compound	system	theory	remark	surface-normal component of the infrared intensity per cell [km/mol]
amorphous SiO2 with 2.1 OSiMe3/nm² and 2.1 OH/nm²	band of the symmetric Si-O stretch of OH bonded to Si (mixed with the bend of OH bonded to Si; one mode per cell), cell area 1.5 nm²	rev-vdW-DF2	not checked against measurements; one small patch, and a learned potential made the glass	2.3